DFT results

an O vacancy with added N near the interface of orthorhombic Hf0.5Zr0.5O2(100) on amorphous Al2O3, 0.0 Å into the amorphous Al2O3 from interface 1; HISS (remark: one site in one model; includes a wider rearrangement of the stack; its depth differs with its charge; the same calculation in HSE06 missed its lab check); (+5/+4) charge transition level above the VBM of orthorhombic Hf₀.₅Zr₀.₅O₂: 1.47 eV